Computed values

## pristine Ir(111), intact adsorbed tBuOH, surface coverage 0.98 nm⁻²
r2SCAN on r2SCAN+rVV10 geometries results
work function (WF) of the surface with the adsorbed species: 4.35 eV

## TiN(111), with a full layer of NH in the places of the next N, adsorbed product of the step N-H* + InMe3 → N-InMe2* + CH4, coverage 1.08 per nm²
r2SCAN on r2SCAN+rVV10 geometries results
remark: an idealized termination; the product may have lower forms
work function (WF) of the surface with the adsorbed species: 3.08 eV

## pristine Rh(111), reacted SiH2 (split into SiH (on Rh) and H (on Rh)), surface coverage 1.01 nm⁻²
r2SCAN on r2SCAN+rVV10 geometries results
remark: other products may be lower
work function (WF) of the surface with the adsorbed species: 5.03 eV

## bare Mo(110), reacted W(NtBu)2(NMe2)2 (split into C10H24N3W (on Mo) and C2H6N (on Mo)), coverage 0.65 per nm²
r2SCAN on r2SCAN+rVV10 geometries results
remark: other products may be lower
work function (WF) of the surface with the adsorbed species: 3.05 eV

## pristine Pd(111), reacted SiH4 (split into SiH (on Pd) and 3 × H (on Pd)), surface coverage 0.95 nm⁻²
r2SCAN on r2SCAN+rVV10 geometries results
remark: other products may be lower
work function (WF) of the surface with the adsorbed species: 5.04 eV

## pristine Co(0001), intact adsorbed BuSH, surface coverage 1.19 nm⁻²
r2SCAN on r2SCAN+rVV10 geometries results
remark: at best metastable, as a reacted form is lower
work function (WF) of the surface with the adsorbed species: 3.65 eV